With hybrid DFT (HSE06), we obtain for the (10$\bar{1}$0) Zr$_3$PtPd$_2$Al$_3$ surface [P$\bar{6}$2m] (6.0 Å film) a density of states within about 0.2 eV of the Fermi level of 0.474 states/eV per atom. Calculations on the (110) FeCo$_2$Pt$_3$Ni$_2$ surface [P4mm] (7.6 Å film) with DFT (r2SCAN) yield a density of states within about 0.2 eV of the Fermi level of 0.850 states/eV per atom, a spin polarisation near the Fermi level of -52.36 % and a largest spin moment on one atom of 3.278 μB. Calculations on the (110) MgY$_2$Sc surface [P4mm] (12.4 Å film) with r²SCAN+D3(BJ)-ATM yield a density of states within about 0.2 eV of the Fermi level of 1.554 states/eV per atom. With BEEF-vdW, we obtain for the (10-10) surface of La3IrPd2Sn3 [P-62m] (19.6 Å film) a density of states within about 0.2 eV of the Fermi level of 0.490 states/eV per atom. With DFT (r2SCAN), we obtain for the (110) surface of Nb8W [I4/mmm] (13.8 Å film) a density of states within about 0.2 eV of the Fermi level of 1.217 states/eV per atom. Calculations on the (10$\bar{1}$0) ZrTiSn surface [P$\bar{6}$2m] (19.3 Å film) with MS1 yield a density of states within about 0.2 eV of the Fermi level of 0.876 states/eV per atom. With hybrid DFT (HSE06), we obtain for BaZn$_2$Bi$_2$ [I4/mmm] a density of states within about 0.2 eV of the Fermi level of 0.222 states/eV per atom. Calculations on a 2D sheet of Mo₂ReSe₆ [Cm] (1L) with HSE06+D3(BJ) yield a density of states within about 0.2 eV of the Fermi level of 0.289 states/eV per atom. With DFT-PBEsol, we obtain for ordered InP$_{0.25}$As$_{0.75}$ [R$\bar{3}$m] a density of states within about 0.2 eV of the Fermi level of 0.558 states/eV per atom. With DFT-PBEsol, we obtain for a (100) film of Co3Ga (about 7 Å thick, with Al for the outermost Ga) a density of states within about 0.2 eV of the Fermi level of 1.445 states/eV per atom, a spin polarisation near the Fermi level of -66.74 % and a largest spin moment on one atom of 1.825 μB. With DFT-PBEsol, we obtain for the (100) Zr$_2$IrPtSi$_2$ surface [Pmn2$_1$] (3.9 Å film) (remark: doubtful: the average over energy may be far from the value at the Fermi level itself, and can even change the other way) a density of states within about 0.2 eV of the Fermi level of 0.873 states/eV per atom. With DFT (LDA), we obtain for the (001) TiAl$_2$ surface [Pmmn] (8.4 Å film) a density of states within about 0.2 eV of the Fermi level of 0.873 states/eV per atom. Calculations on the (010) Y$_3$RhNi surface [P2$_1$/m] (3.9 Å film) with r²SCAN+rVV10 yield a density of states within about 0.2 eV of the Fermi level of 0.669 states/eV per atom. With r²SCAN+rVV10, we obtain for Ta$_8$Co [I4/mmm] a density of states within about 0.2 eV of the Fermi level of 0.928 states/eV per atom. Calculations on the (100) Sc$_5$AsSe$_5$ surface [C2/m] (17.1 Å film) with N12 yield a density of states within about 0.2 eV of the Fermi level of 0.448 states/eV per atom. With DFT-PBEsol, we obtain for the (10$\bar{1}$0) Zr$_3$Ni$_4$Si$_2$ surface [P$\bar{6}$2m] (5.4 Å film) a density of states within about 0.2 eV of the Fermi level of 1.034 states/eV per atom. Calculations on a (10-10) film of V2W (about 11 Å thick ({211} on the underlying cubic axes), with Nb for the outermost V) with HISS+SOC yield a density of states within about 0.2 eV of the Fermi level of 0.689 states/eV per atom. Calculations on the (10$\bar{1}$0) YbCuBi surface [P6$_3$mc] (11.9 Å film) with v2-sregTM yield a density of states within about 0.2 eV of the Fermi level of 0.213 states/eV per atom. With rVV10, we obtain for a sheet of Zr2TaSe6 [R-3] (2 layers) (remark: doubtful: the average over energy may be far from the value at the Fermi level itself, and can even change the other way) a density of states within about 0.2 eV of the Fermi level of 0.445 states/eV per atom. Calculations on the (001) NiAu surface [P4/nmm] (20.8 Å film) with DFT-PBEsol yield a density of states within about 0.2 eV of the Fermi level of 1.087 states/eV per atom, a spin polarisation near the Fermi level of -61.78 %, a largest spin moment on one atom of 0.525 μB and an orbital moment of the most magnetic element of 0.054 μB. With DFT (r2SCAN), we obtain for the (110) MoPt$_8$ surface [I4/mmm] (11.8 Å film) a density of states within about 0.2 eV of the Fermi level of 0.993 states/eV per atom. Calculations on Zr$_6$SnBi$_2$ [P$\bar{6}$2m] with DFT-PBEsol yield a density of states within about 0.2 eV of the Fermi level of 0.446 states/eV per atom, a shear modulus (Hill average) of 43.71 GPa, a Young's modulus (Hill average) of 116.0 GPa, an elastic constant C11 of 174.3 GPa, an elastic constant C12 of 97.64 GPa and an elastic constant C13 of 79.41 GPa. Calculations on the (110) Ti$_2$TaBi surface [P4/mmm] (9.8 Å film) with hybrid DFT (HSE06) yield a density of states within about 0.2 eV of the Fermi level of 0.585 states/eV per atom. With r²SCAN+D4, we obtain for the (100) AgAl$_3$ surface [P4/nmm] (5.7 Å film) a density of states within about 0.2 eV of the Fermi level of 0.318 states/eV per atom.